Relaxed structures from a DFT study of a Si vacancy near the interface of Si2N2O on Si(001)

They can include metastable forms and reference structures, such as a clean host or a free molecule. Learned potentials proposed many of the starting structures, and made any amorphous part.

A periodic cell (H8N50O25Si160, charge +2), relaxed in r2SCAN:
243
Lattice="11.5491 0 0 0 11.5491 0 -0.0578 0.2343 28.0609" pbc="T T T"
O 7.346 7.488 0.111
N 11.317 0.249 0.181
N 3.487 3.346 0.371
Si 9.481 3.929 0.717
Si 6.528 11.501 0.681
Si 1.369 0.351 0.906
Si 5.082 3.71 0.94
Si 5.883 7.644 0.868
Si 1.356 7.782 0.906
Si 9.69 0.119 0.992
Si 10.466 7.828 0.995
Si 2.061 4.038 1.143
Si 1.883 9.822 2.05
Si 5.788 1.832 2.147
Si 9.609 5.891 2.083
Si 5.947 9.659 2.11
Si 5.569 5.729 2.2
Si 9.51 2.087 2.262
Si 9.746 9.694 2.259
Si 1.657 2.112 2.433
Si 1.905 5.998 2.372
Si 3.88 9.78 3.393
Si 3.777 1.955 3.539
Si 7.631 5.836 3.452
Si 7.612 2.018 3.613
Si 11.456 5.8 3.606
Si 7.774 9.641 3.576
Si 0.079 9.768 3.627
Si 3.807 5.955 3.702
Si 11.342 2.071 3.76
Si 3.801 0.058 4.915
Si 7.683 0.053 4.921
Si 3.785 3.944 4.934
Si 7.657 3.974 4.918
Si 7.667 7.726 4.917
Si 11.513 7.788 4.93
Si 3.833 7.916 4.936
Si 11.493 0.098 5.021
Si 11.453 3.981 5.067
Si 1.891 0.098 6.325
Si 5.744 0.084 6.268
Si 9.562 0.077 6.345
Si 1.866 3.973 6.346
Si 5.732 3.959 6.276
Si 1.89 7.812 6.306
Si 5.753 7.816 6.304
Si 9.583 7.779 6.309
Si 9.528 3.975 6.364
Si 5.746 2.026 7.624
Si 1.906 2.036 7.664
Si 9.57 2.027 7.675
Si 1.826 5.918 7.732
Si 5.687 5.876 7.661
Si 9.568 5.888 7.723
Si 1.859 9.715 7.69
Si 5.724 9.728 7.667
Si 9.567 9.704 7.691
Si 3.833 2.037 9.002
Si 7.648 2.011 9.018
Si 11.519 2.073 8.997
Si 3.779 5.831 9.041
Si 3.803 9.738 9.035
Si 7.647 5.819 9.057
Si 11.486 9.746 9.075
Si 7.654 9.757 9.06
Si 11.419 5.971 9.188
Si 3.749 7.772 10.321
Si 7.415 7.781 10.262
Si 3.832 0.144 10.378
Si 7.656 0.132 10.426
Si -0.008 0.169 10.357
Si 3.796 3.909 10.429
Si 7.626 3.887 10.436
Si -0.017 3.953 10.428
Si 11.321 7.962 10.629
Si 1.914 0.178 11.731
Si 1.865 7.802 11.741
Si 9.635 11.56 11.705
Si 5.724 0.122 11.78
Si 9.598 3.802 11.751
Si 1.884 3.902 11.835
Si 5.708 3.857 11.808
Si 5.646 7.719 11.752
Si 9.799 9.379 12.651
Si 5.734 9.673 12.998
Si 1.966 9.768 12.981
Si 5.721 5.784 13.121
Si 1.938 5.879 13.112
Si 9.654 1.877 13.2
Si 1.896 1.996 13.273
Si 5.713 1.988 13.273
Si 9.583 5.547 13.293
Si 7.798 9.401 14.059
Si 0.011 9.784 14.22
Si -0.009 6.032 14.407
Si 3.823 9.701 14.368
Si 7.731 1.871 14.533
Si 7.619 5.739 14.519
Si 3.844 5.795 14.532
Si -0.028 2.013 14.688
Si 3.79 1.972 14.725
Si 7.746 11.244 15.5
Si 7.628 7.728 15.728
Si 3.792 7.797 15.729
Si -0.009 8.016 15.686
Si -0.025 4.168 15.842
Si 7.821 3.817 15.923
Si 3.841 11.435 15.931
Si 11.449 11.452 15.91
Si 3.795 3.99 16.092
Si 9.572 8.197 16.924
Si 5.911 10.65 16.86
Si 1.875 7.862 17.096
Si 5.671 8.155 17.06
Si 5.875 3.648 17.239
Si 9.391 11.089 17.16
Si 9.728 4.403 17.334
Si 1.803 4.648 17.339
Si 1.85 11.088 17.251
O 9.272 0.981 17.972
N 1.686 6.301 18.028
N 1.916 9.437 17.978
N 9.113 9.569 18.046
N 6.088 2.173 18.247
H 10.104 3.305 18.248
O 5.341 7.245 18.418
O 1.473 3.493 18.469
Si 9.78 6.566 18.49
N 1.93 0.654 18.581
N 6.31 4.674 18.615
Si 6.183 0.474 18.705
N 8.264 7.146 19.087
Si 1.725 2.197 19.414
Si 5.509 5.961 19.428
Si 8.862 1.439 19.472
Si 6.651 3.241 19.499
Si 8.305 8.84 19.488
N 4.868 11.19 19.549
Si 3.329 0.338 19.688
Si 1.121 6.552 19.7
N 11.025 7.038 19.656
Si 1.661 9.453 19.689
N 7.51 0.462 19.861
N 3.378 2.047 19.936
N 8.255 3.002 19.943
H 7.901 6.666 19.907
O 6.817 9.377 19.913
N 4.113 5.124 19.994
O 0.08 9.649 20.015
N 2.109 7.907 20.337
O 10.144 1.152 20.416
N 2.531 10.632 20.594
Si 4.123 3.397 20.661
Si 10.851 8.405 20.731
Si 5.512 10.001 20.735
O 5.716 3.097 20.831
N 1.348 5.297 20.778
O 6.279 6.464 20.828
N 0.816 2.475 20.929
N 9.23 8.787 20.947
Si 3.007 5.458 21.249
N 4.731 8.578 21.417
Si 7.49 0.333 21.585
Si 10.852 2.05 21.579
Si 8.443 3.263 21.666
O 10.056 3.483 21.76
Si 1.343 3.888 21.79
Si 3.081 8.123 21.811
N 3.062 3.861 21.874
N 6.012 11.142 21.966
H 7.705 4.444 22.092
Si 5.91 7.443 22.109
O -0.017 8.207 22.192
Si 2.423 10.783 22.274
N 8.705 10.976 22.337
N 8.04 1.771 22.47
N 3.051 6.574 22.517
Si 8.681 9.294 22.491
O 3.608 0.197 22.705
N 7.163 8.479 22.742
O 1.071 11.421 22.832
N 2.602 9.263 22.982
Si 5.127 0.33 23.214
N 10.749 1.416 23.205
Si 9.132 0.718 23.406
N 5.165 2.042 23.383
H 6.044 2.54 23.434
N 0.798 4.259 23.433
N 5.376 6.388 23.468
H 6.772 8.824 23.621
Si 11.097 8.084 23.754
Si 0.807 1.078 23.89
O 7.937 6.06 23.872
N 10.525 6.507 23.936
N 9.73 9.134 23.923
N 2.191 2.123 23.963
Si 3.769 5.974 23.999
Si 3.867 2.608 24.303
N 3.483 4.316 24.443
Si 11.309 5.106 24.418
Si 6.517 5.973 24.622
Si 2.2 9.369 24.64
Si 1.879 3.677 24.672
Si 9.203 5.953 24.828
N 0.88 8.23 24.847
N 5.398 11.359 24.812
H 1.8 10.712 24.937
N 8.516 11.577 24.906
N 9.866 4.36 25.018
H 5.215 10.41 25.115
O 6.526 4.475 25.242
Si 9.198 10.044 25.289
N 3.204 6.79 25.415
O 0.553 0.712 25.453
O 3.456 9.304 25.74
O 6.423 7.12 25.784
N 0.663 5.542 25.871
Si 1.506 6.993 25.876
N 4.115 2.079 25.975
Si 5.406 0.976 26.071
N 6.85 1.96 26.147
O 8.065 9.203 26.116
O 8.91 6.697 26.246
N 9.783 1.749 26.334
N 1.619 3.245 26.343
O 10.396 10.5 26.304
Si 8.247 0.991 26.369
Si 9.752 3.444 26.448
Si 10.967 0.487 26.55
Si 6.861 3.627 26.607
Si 7.69 7.715 26.609
Si 3.547 7.953 26.653
Si 2.932 2.443 27.149
Si 0.784 4.432 27.255
N 8.358 3.894 27.368
N 1.982 7.682 27.397
O 5.435 11.67 27.471
O 5.778 4.23 27.607
H 9.999 8.206 27.647
N 10.776 3.997 27.703
O 4.704 8.038 27.745
O 2.399 1.029 27.812
N 8.128 0.307 28.019

A periodic cell (H8N50O25Si160, charge +2), relaxed in r2SCAN:
243
Lattice="11.5491 0 0 0 11.5491 0 -0.0578 0.2343 28.0609" pbc="T T T"
O 7.358 7.477 0.106
N 11.324 0.237 0.172
N 3.498 3.334 0.368
Si 9.49 3.921 0.709
Si 6.542 11.492 0.674
Si 1.377 0.341 0.892
Si 5.094 3.702 0.933
Si 5.895 7.633 0.862
Si 1.366 7.773 0.9
Si 9.7 0.108 0.981
Si 10.478 7.817 0.987
Si 2.071 4.03 1.135
Si 1.899 9.815 2.033
Si 5.811 1.82 2.138
Si 9.621 5.88 2.073
Si 5.965 9.649 2.1
Si 9.524 2.075 2.25
Si 5.585 5.716 2.194
Si 9.758 9.683 2.248
Si 1.664 2.098 2.414
Si 1.921 5.989 2.361
Si 7.647 5.824 3.445
Si 3.896 9.765 3.373
Si 3.785 1.939 3.508
Si 7.639 2.008 3.611
Si 11.471 5.787 3.591
Si 7.792 9.626 3.569
Si 0.095 9.755 3.608
Si 11.354 2.059 3.746
Si 3.821 5.941 3.69
Si 3.831 0.048 4.887
Si 3.817 3.911 4.894
Si 7.682 3.966 4.918
Si 7.679 7.712 4.911
Si 11.532 7.776 4.909
Si 3.866 7.907 4.914
Si 7.698 11.585 4.915
Si 11.512 0.082 5.006
Si 11.473 3.969 5.055
Si 5.742 3.947 6.249
Si 1.916 0.101 6.293
Si 5.757 0.073 6.257
Si 9.593 0.076 6.338
Si 1.9 3.934 6.306
Si 1.917 7.79 6.265
Si 5.767 7.809 6.296
Si 9.607 7.757 6.289
Si 9.565 3.976 6.369
Si 5.761 2.021 7.606
Si 5.732 5.849 7.627
Si 1.927 2.017 7.661
Si 9.578 2.02 7.677
Si 1.906 5.885 7.677
Si 9.602 5.902 7.747
Si 1.923 9.69 7.653
Si 5.76 9.731 7.654
Si 9.543 9.667 7.686
Si 11.524 9.887 8.908
Si -0.017 2.05 8.98
Si 3.855 2.032 8.996
Si 7.649 2.019 9.015
Si 3.83 5.808 9.012
Si 7.635 5.829 9.026
Si 3.841 9.733 9.025
Si -0.005 5.884 9.099
Si 7.639 9.74 9.064
Si 3.805 7.754 10.299
Si 7.635 7.766 10.334
Si -0.017 0.139 10.403
Si 3.843 0.138 10.367
Si 7.652 0.135 10.409
Si -0.007 3.935 10.444
Si 3.82 3.905 10.425
Si 7.658 3.906 10.42
Si 9.598 0.128 11.731
Si 1.93 0.175 11.73
Si 1.942 7.731 11.696
Si 5.704 7.714 11.726
Si 9.562 7.717 11.664
Si 5.727 0.136 11.779
Si 1.904 3.879 11.827
Si 5.734 3.87 11.798
Si 9.601 3.876 11.773
Si 1.863 9.73 12.914
Si 9.675 9.669 12.924
Si 5.691 9.674 12.971
Si 5.748 5.803 13.119
Si 9.596 5.84 13.06
Si 1.904 5.852 13.111
Si 9.658 1.98 13.202
Si 1.894 1.989 13.283
Si 5.722 2.006 13.269
Si 7.668 9.486 14.184
Si 3.764 9.653 14.313
Si 0.009 9.817 14.302
Si 11.495 5.986 14.404
Si 7.732 1.922 14.541
Si 3.853 5.788 14.511
Si 7.68 5.756 14.471
Si -0.028 2.036 14.706
Si 3.794 1.974 14.719
Si 7.684 11.333 15.577
Si 7.612 7.72 15.737
Si 3.773 7.783 15.718
Si -0.016 7.986 15.678
Si 7.834 3.872 15.913
Si 0.007 4.184 15.861
Si 3.788 11.415 15.889
Si 11.446 11.493 15.95
Si 3.805 3.991 16.091
Si 9.565 8.206 16.919
Si 5.846 10.663 16.871
Si 1.858 7.858 17.095
Si 5.653 8.153 17.056
Si 5.898 3.667 17.228
Si 9.379 11.101 17.173
Si 9.746 4.408 17.336
Si 1.804 4.642 17.34
Si 1.831 11.091 17.263
O 9.285 0.997 17.984
N 1.692 6.3 18.032
N 1.911 9.436 17.978
N 9.11 9.575 18.048
N 6.093 2.188 18.245
H 10.098 3.324 18.274
O 5.319 7.252 18.419
O 1.496 3.494 18.484
Si 9.778 6.569 18.481
N 1.944 0.654 18.591
N 6.31 4.687 18.617
Si 6.167 0.494 18.712
N 8.262 7.146 19.086
Si 1.735 2.197 19.423
Si 5.502 5.968 19.427
Si 8.859 1.452 19.477
Si 6.651 3.256 19.5
Si 8.304 8.839 19.486
N 11.026 7.042 19.648
N 4.868 11.194 19.567
Si 3.328 0.336 19.703
Si 1.12 6.551 19.696
Si 1.661 9.45 19.691
N 7.505 0.47 19.857
H 7.904 6.665 19.908
O 6.818 9.379 19.913
N 3.383 2.043 19.954
N 8.253 3.012 19.951
N 4.11 5.126 19.995
O 0.081 9.652 20.018
N 2.11 7.906 20.34
O 10.137 1.157 20.426
N 2.53 10.627 20.6
Si 4.124 3.401 20.665
Si 10.851 8.404 20.727
Si 5.515 10 20.74
O 5.718 3.107 20.834
N 1.343 5.3 20.782
O 6.276 6.469 20.825
N 0.817 2.475 20.933
N 9.23 8.784 20.944
Si 3.003 5.461 21.248
N 4.732 8.579 21.422
Si 7.494 0.333 21.582
Si 10.852 2.054 21.583
Si 8.443 3.265 21.673
O 10.056 3.487 21.769
Si 1.342 3.889 21.789
Si 3.082 8.123 21.812
N 3.061 3.865 21.875
N 6.021 11.137 21.97
H 7.705 4.443 22.109
Si 5.911 7.444 22.108
O -0.016 8.203 22.188
Si 2.426 10.777 22.278
N 8.71 10.974 22.332
N 8.042 1.769 22.472
N 3.054 6.574 22.518
Si 8.684 9.292 22.487
N 7.165 8.478 22.741
O 3.613 11.736 22.711
O 1.074 11.417 22.835
N 2.603 9.258 22.986
Si 5.133 0.323 23.214
N 10.752 1.415 23.208
Si 9.137 0.714 23.402
N 5.172 2.035 23.381
H 6.051 2.534 23.424
N 0.804 4.254 23.435
N 5.381 6.385 23.466
H 6.773 8.827 23.618
Si 11.101 8.079 23.75
Si 0.813 1.077 23.887
O 7.943 6.061 23.868
N 10.532 6.502 23.933
N 9.733 9.128 23.918
N 2.199 2.118 23.96
Si 3.775 5.97 23.995
Si 3.874 2.604 24.298
N 3.492 4.311 24.441
Si 11.315 5.102 24.418
Si 6.523 5.968 24.617
Si 2.203 9.365 24.643
Si 1.888 3.672 24.668
Si 9.209 5.947 24.822
N 0.883 8.225 24.847
N 5.405 11.352 24.813
H 1.801 10.707 24.944
N 8.52 11.57 24.902
N 9.87 4.355 25.014
H 5.218 10.405 25.117
O 6.539 4.469 25.235
Si 9.203 10.037 25.283
N 3.21 6.784 25.413
O 0.562 0.711 25.452
O 3.462 9.299 25.741
O 6.429 7.112 25.783
N 0.667 5.537 25.871
Si 1.512 6.987 25.872
N 4.125 2.075 25.971
Si 5.413 0.97 26.069
N 6.858 1.953 26.145
O 8.072 9.196 26.114
O 8.917 6.69 26.242
N 9.79 1.742 26.329
N 1.629 3.241 26.339
O 10.404 10.493 26.295
Si 8.254 0.984 26.363
Si 9.759 3.437 26.442
Si 10.973 0.479 26.542
Si 6.87 3.62 26.601
Si 7.698 7.707 26.603
Si 3.555 7.945 26.649
Si 2.94 2.435 27.143
Si 0.792 4.426 27.25
N 8.366 3.886 27.365
N 1.99 7.674 27.393
O 5.442 11.666 27.47
O 5.786 4.225 27.599
H 10.012 8.194 27.639
N 10.785 3.988 27.698
O 4.711 8.027 27.744
O 2.407 1.019 27.8
N 8.139 0.295 28.011

A periodic cell (H8N50O25Si160, charge +2), relaxed in r2SCAN:
243
Lattice="11.5491 0 0 0 11.5491 0 -0.0578 0.2343 28.0609" pbc="T T T"
O 7.359 7.475 0.105
N 11.326 0.236 0.171
N 3.501 3.332 0.368
Si 9.492 3.92 0.708
Si 6.545 11.491 0.674
Si 1.379 0.34 0.892
Si 5.096 3.7 0.933
Si 5.897 7.631 0.862
Si 1.368 7.772 0.899
Si 9.702 0.106 0.98
Si 10.48 7.815 0.987
Si 2.073 4.029 1.134
Si 1.901 9.814 2.033
Si 5.815 1.819 2.14
Si 9.623 5.878 2.073
Si 5.968 9.648 2.1
Si 9.526 2.073 2.249
Si 5.588 5.715 2.194
Si 9.76 9.682 2.247
Si 1.667 2.098 2.414
Si 1.923 5.988 2.361
Si 7.65 5.822 3.446
Si 3.899 9.764 3.372
Si 3.789 1.938 3.507
Si 7.644 2.008 3.614
Si 11.473 5.786 3.591
Si 7.795 9.624 3.569
Si 0.097 9.755 3.608
Si 11.355 2.059 3.746
Si 3.824 5.94 3.689
Si 3.833 0.048 4.886
Si 3.822 3.91 4.892
Si 7.689 3.966 4.922
Si 7.683 7.71 4.911
Si 11.535 7.775 4.909
Si 3.869 7.906 4.913
Si 7.701 11.583 4.916
Si 11.514 0.081 5.006
Si 11.476 3.968 5.055
Si 5.747 3.946 6.248
Si 1.918 0.102 6.291
Si 5.759 0.072 6.256
Si 9.596 0.075 6.34
Si 1.906 3.931 6.301
Si 1.921 7.789 6.263
Si 5.77 7.808 6.296
Si 9.611 7.756 6.291
Si 9.572 3.981 6.376
Si 5.762 2.02 7.605
Si 5.741 5.848 7.627
Si 1.926 9.691 7.649
Si 1.929 2.017 7.66
Si 9.58 2.021 7.677
Si 1.918 5.88 7.67
Si 5.76 9.731 7.653
Si 9.546 9.664 7.689
Si 9.62 5.909 7.76
Si -0.019 9.89 8.905
Si 3.855 2.031 8.995
Si 7.65 2.019 9.014
Si -0.015 2.052 8.979
Si 3.838 5.807 9.008
Si 7.644 5.829 9.027
Si 3.841 9.729 9.025
Si 0.026 5.895 9.108
Si 7.638 9.742 9.064
Si 3.787 7.749 10.298
Si 7.611 7.768 10.334
Si -0.016 0.141 10.402
Si 3.839 0.136 10.366
Si 7.647 0.136 10.409
Si -0.003 3.937 10.443
Si 3.819 3.904 10.422
Si 7.656 3.906 10.42
Si 1.879 7.714 11.642
Si 9.595 0.135 11.727
Si 1.928 0.167 11.731
Si 5.681 7.711 11.724
Si 9.488 7.731 11.721
Si 5.723 0.134 11.778
Si 1.904 3.874 11.829
Si 5.732 3.869 11.797
Si 9.601 3.88 11.769
Si 1.853 9.709 12.894
Si 9.67 9.69 12.939
Si 5.68 9.671 12.969
Si 5.739 5.8 13.118
Si 9.585 5.832 13.073
Si 1.895 5.856 13.098
Si 9.658 1.985 13.2
Si 1.893 1.983 13.282
Si 5.718 2.005 13.268
Si 7.653 9.481 14.187
Si 3.748 9.647 14.304
Si 0.013 9.816 14.301
Si 11.494 5.984 14.403
Si 7.73 1.92 14.539
Si 7.667 5.749 14.477
Si 3.84 5.788 14.504
Si -0.028 2.035 14.705
Si 3.792 1.972 14.719
Si 7.681 11.332 15.577
Si 7.608 7.715 15.739
Si 3.768 7.781 15.714
Si -0.02 7.984 15.677
Si 7.83 3.866 15.916
Si 0.005 4.182 15.86
Si 3.782 11.409 15.883
Si 11.445 11.492 15.949
Si 3.8 3.991 16.087
Si 9.562 8.202 16.918
Si 5.839 10.66 16.869
Si 1.856 7.856 17.094
Si 5.648 8.151 17.054
Si 5.893 3.664 17.227
Si 9.377 11.098 17.171
Si 9.744 4.405 17.335
Si 1.802 4.64 17.339
Si 1.829 11.089 17.263
O 9.282 0.994 17.982
N 1.69 6.298 18.031
N 1.909 9.434 17.978
N 9.108 9.572 18.047
N 6.088 2.185 18.245
H 10.098 3.32 18.273
O 5.316 7.251 18.418
O 1.498 3.493 18.485
Si 9.776 6.566 18.481
N 1.944 0.652 18.59
N 6.307 4.685 18.615
Si 6.164 0.492 18.711
N 8.261 7.142 19.086
Si 1.734 2.195 19.422
Si 5.499 5.966 19.426
Si 8.857 1.45 19.474
Si 6.648 3.254 19.498
Si 8.303 8.836 19.485
N 11.025 7.039 19.647
N 4.866 11.191 19.565
Si 3.327 0.333 19.702
Si 1.119 6.549 19.695
Si 1.66 9.447 19.69
N 7.503 0.467 19.855
N 8.25 3.009 19.948
H 7.903 6.662 19.907
O 6.817 9.376 19.912
N 3.382 2.04 19.955
N 4.107 5.124 19.994
O 0.08 9.65 20.017
N 2.109 7.904 20.339
O 10.135 1.156 20.423
N 2.53 10.624 20.599
Si 4.123 3.399 20.665
Si 10.851 8.401 20.726
Si 5.514 9.997 20.739
O 5.717 3.107 20.834
N 1.341 5.299 20.782
O 6.274 6.466 20.824
N 0.816 2.473 20.932
N 9.229 8.781 20.943
Si 3.001 5.459 21.247
N 4.731 8.577 21.421
Si 7.493 0.33 21.58
Si 10.85 2.051 21.581
Si 8.441 3.263 21.67
O 10.054 3.485 21.766
Si 1.341 3.887 21.788
Si 3.081 8.12 21.811
N 3.06 3.863 21.875
N 6.019 11.135 21.968
H 7.704 4.441 22.106
Si 5.911 7.441 22.107
O -0.016 8.201 22.187
Si 2.425 10.774 22.278
N 8.709 10.972 22.331
N 8.041 1.766 22.47
N 3.053 6.572 22.517
Si 8.683 9.289 22.486
N 7.165 8.476 22.74
O 3.613 11.733 22.711
O 1.073 11.415 22.835
N 2.603 9.255 22.985
Si 5.133 0.321 23.213
N 10.752 1.413 23.205
Si 9.136 0.712 23.4
N 5.172 2.033 23.379
H 6.051 2.531 23.422
N 0.803 4.252 23.433
N 5.381 6.383 23.464
H 6.772 8.825 23.617
Si 11.102 8.078 23.749
Si 0.812 1.075 23.885
O 7.943 6.058 23.867
N 10.533 6.5 23.933
N 9.733 9.126 23.917
N 2.199 2.116 23.959
Si 3.775 5.968 23.994
Si 3.874 2.602 24.296
N 3.492 4.309 24.44
Si 11.316 5.101 24.417
Si 6.523 5.967 24.616
Si 2.204 9.364 24.643
Si 1.888 3.67 24.667
Si 9.209 5.946 24.821
N 0.883 8.224 24.847
N 5.405 11.351 24.812
H 1.805 10.706 24.942
N 8.521 11.568 24.901
N 9.871 4.354 25.013
H 5.219 10.403 25.116
O 6.537 4.469 25.236
Si 9.204 10.036 25.283
O 0.563 0.709 25.45
N 3.21 6.782 25.412
O 3.463 9.297 25.741
O 6.43 7.113 25.78
N 0.668 5.536 25.87
Si 1.512 6.986 25.872
N 4.126 2.074 25.969
Si 5.414 0.969 26.067
N 6.86 1.952 26.143
O 8.073 9.196 26.114
O 8.918 6.689 26.241
N 9.792 1.741 26.327
N 1.631 3.239 26.338
O 10.405 10.492 26.294
Si 8.256 0.983 26.361
Si 9.761 3.436 26.441
Si 10.975 0.478 26.54
Si 6.871 3.619 26.6
Si 7.699 7.707 26.602
Si 3.556 7.943 26.649
Si 2.942 2.434 27.142
Si 0.794 4.424 27.249
N 8.368 3.885 27.364
N 1.991 7.673 27.392
O 5.444 11.666 27.47
O 5.789 4.221 27.6
H 10.015 8.191 27.639
N 10.787 3.986 27.697
O 4.712 8.023 27.744
O 2.409 1.018 27.799
N 8.141 0.295 28.01

A periodic cell (H8N50O25Si160, charge -2), relaxed in r2SCAN:
243
Lattice="11.5491 0 0 0 11.5491 0 -0.0578 0.2343 28.0609" pbc="T T T"
O 7.338 7.513 0.1
N 11.313 0.253 0.173
N 3.487 3.356 0.364
Si 9.483 3.933 0.74
Si 6.521 11.514 0.694
Si 1.366 0.357 0.917
Si 5.876 7.664 0.876
Si 1.35 7.793 0.917
Si 9.685 0.124 1.001
Si 5.082 3.719 0.955
Si 10.459 7.838 1.01
Si 2.059 4.042 1.156
Si 9.606 5.9 2.102
Si 5.943 9.677 2.126
Si 1.879 9.834 2.066
Si 5.788 1.837 2.154
Si 5.566 5.751 2.204
Si 9.503 2.088 2.277
Si 9.74 9.706 2.278
Si 1.645 2.114 2.443
Si 1.9 6.007 2.381
Si 3.873 9.797 3.419
Si 3.773 1.957 3.546
Si 7.626 5.862 3.477
Si 7.605 2.039 3.638
Si 11.453 5.82 3.631
Si 7.768 9.661 3.604
Si 3.806 5.984 3.71
Si 0.071 9.783 3.651
Si 11.332 2.082 3.781
Si 3.813 3.951 4.908
Si 7.663 4.002 4.948
Si 3.773 0.073 4.95
Si 7.674 0.075 4.957
Si 7.671 7.751 4.959
Si 11.508 7.81 4.968
Si 3.824 7.941 4.967
Si 11.477 0.11 5.055
Si 11.445 3.994 5.087
Si 5.721 0.095 6.299
Si 1.904 3.984 6.3
Si 5.728 4 6.298
Si 1.884 7.83 6.348
Si 5.743 7.841 6.333
Si 1.861 0.079 6.385
Si 9.551 0.087 6.396
Si 9.529 4.044 6.413
Si 9.584 7.802 6.367
Si 1.925 2.075 7.643
Si 5.76 2.054 7.643
Si 9.584 2.072 7.69
Si 1.822 5.886 7.705
Si 5.719 5.904 7.708
Si 5.704 9.751 7.711
Si 9.659 5.939 7.823
Si 1.761 9.707 7.797
Si 9.553 9.726 7.772
Si 7.664 2.031 9.049
Si 3.839 2.061 9.013
Si 0.009 2.237 8.978
Si 3.757 5.87 9.034
Si 7.662 5.897 9.09
Si 3.755 9.728 9.061
Si 7.603 9.741 9.099
Si 0.013 6.243 9.238
Si 11.401 9.737 9.266
Si 0.037 0.322 10.255
Si 7.725 0.131 10.443
Si 3.853 0.153 10.382
Si 3.79 3.946 10.431
Si 7.655 3.934 10.434
Si -0.011 4.136 10.369
Si 3.554 7.779 10.382
Si 7.485 7.809 10.456
Si 1.925 0.196 11.721
Si 5.493 7.71 11.692
Si 1.58 7.869 11.714
Si 9.765 11.575 11.667
Si 5.765 0.104 11.776
Si 5.718 3.877 11.797
Si 9.624 3.928 11.753
Si 1.861 3.969 11.824
Si 10.865 9.314 11.786
Si 9.006 8.015 12.244
Si 5.72 9.631 12.981
Si 2.082 9.77 12.993
Si 9.715 1.938 13.115
Si 5.697 5.803 13.124
Si 9.487 5.869 13.112
Si 1.865 5.959 13.101
Si 1.91 2.033 13.243
Si 5.748 1.987 13.249
Si 7.765 9.215 13.98
Si 0.081 9.806 14.107
Si 11.448 5.99 14.392
Si 3.884 9.735 14.381
Si 7.794 1.821 14.471
Si 7.621 5.642 14.513
Si 3.797 5.807 14.498
Si -0.011 2.034 14.667
Si 3.814 1.991 14.696
Si 7.814 11.144 15.379
Si -0.03 8.033 15.592
Si 7.575 7.634 15.732
Si 3.776 7.805 15.708
Si -0.007 4.176 15.836
Si 11.481 11.444 15.838
Si 7.823 3.747 15.907
Si 3.884 11.466 15.933
Si 3.806 4.004 16.072
Si 5.972 10.635 16.793
Si 9.556 8.179 16.861
Si 1.835 7.869 17.041
Si 5.653 8.135 17.042
Si 9.42 11.055 17.094
Si 5.886 3.624 17.203
Si 1.862 11.095 17.207
Si 9.74 4.367 17.321
Si 1.797 4.631 17.303
O 9.252 0.944 17.937
N 1.684 6.298 18.007
N 1.912 9.443 17.96
N 9.114 9.551 18.024
N 6.065 2.149 18.254
H 10.108 3.314 18.298
Si 9.783 6.556 18.438
O 5.331 7.246 18.437
O 1.506 3.502 18.492
N 1.944 0.652 18.573
N 6.303 4.654 18.609
Si 6.199 0.444 18.652
N 8.279 7.131 19.087
Si 8.858 1.417 19.429
Si 1.74 2.19 19.398
Si 5.513 5.948 19.409
Si 6.632 3.22 19.481
Si 8.315 8.83 19.45
N 4.88 11.173 19.521
N 11.03 7.043 19.631
Si 3.342 0.329 19.656
Si 1.124 6.549 19.656
Si 1.675 9.451 19.658
N 7.513 0.44 19.847
N 8.238 2.973 19.928
H 7.944 6.652 19.917
O 6.83 9.357 19.929
N 3.382 2.03 19.959
N 4.115 5.119 19.998
O 0.102 9.657 20.033
N 2.116 7.904 20.323
O 10.138 1.148 20.394
N 2.553 10.625 20.583
Si 4.121 3.396 20.655
Si 10.859 8.397 20.704
Si 5.514 9.997 20.706
O 5.714 3.098 20.837
N 1.34 5.309 20.773
O 6.274 6.449 20.828
N 0.815 2.474 20.924
N 9.241 8.792 20.926
Si 3 5.46 21.235
N 4.733 8.58 21.417
Si 7.485 0.329 21.56
Si 10.847 2.046 21.552
Si 8.433 3.248 21.633
O 10.045 3.475 21.744
Si 1.334 3.894 21.77
Si 3.079 8.122 21.788
N 3.052 3.864 21.868
N 6.005 11.14 21.954
H 7.706 4.433 22.07
Si 5.912 7.44 22.09
O -0.024 8.184 22.179
Si 2.424 10.779 22.254
N 8.695 10.974 22.33
N 8.028 1.767 22.46
N 3.052 6.576 22.509
Si 8.686 9.29 22.463
N 7.178 8.459 22.736
O 3.603 11.723 22.743
O 1.073 11.427 22.814
N 2.586 9.256 22.964
Si 5.132 0.322 23.208
N 10.742 1.412 23.184
Si 9.122 0.719 23.391
N 5.157 2.036 23.38
H 6.032 2.542 23.4
N 0.794 4.263 23.43
N 5.375 6.39 23.466
H 6.813 8.767 23.638
Si 11.094 8.077 23.737
Si 0.799 1.079 23.873
O 7.935 6.046 23.873
N 10.519 6.504 23.938
N 9.734 9.137 23.905
N 2.185 2.123 23.959
Si 3.766 5.978 23.99
Si 3.86 2.605 24.299
N 3.481 4.316 24.437
Si 11.309 5.107 24.423
Si 6.513 5.973 24.62
Si 2.191 9.362 24.62
Si 1.875 3.677 24.667
Si 9.2 5.947 24.831
N 0.875 8.222 24.835
N 5.414 11.364 24.811
H 1.775 10.7 24.921
N 8.516 11.583 24.898
N 9.866 4.36 25.024
H 5.24 10.416 25.116
O 6.519 4.48 25.248
Si 9.201 10.05 25.27
O 0.542 0.715 25.436
N 3.202 6.792 25.411
O 3.449 9.306 25.718
O 6.427 7.127 25.774
N 0.658 5.547 25.875
Si 1.504 6.995 25.879
N 4.11 2.079 25.97
Si 5.408 0.982 26.072
N 6.851 1.967 26.14
O 8.067 9.203 26.089
O 8.906 6.7 26.243
N 9.782 1.753 26.323
N 1.617 3.252 26.337
O 10.4 10.502 26.284
Si 8.246 0.993 26.371
Si 10.966 0.491 26.549
Si 9.749 3.446 26.459
Si 6.86 3.63 26.617
Si 7.69 7.724 26.607
Si 3.54 7.963 26.65
Si 2.93 2.451 27.156
Si 0.785 4.435 27.267
N 8.357 3.898 27.372
N 1.978 7.696 27.391
O 5.436 11.676 27.466
O 5.772 4.23 27.608
N 10.774 4.001 27.705
O 4.708 8.059 27.727
H 9.991 8.222 27.66
O 2.388 1.036 27.804
N 8.125 0.311 28.009
